DFT results

According to HSE06@PBE, Ga5AlN6 [Cm] (+0.8% biaxial strain in the (010) plane) has a computed Eg of 3.23 eV.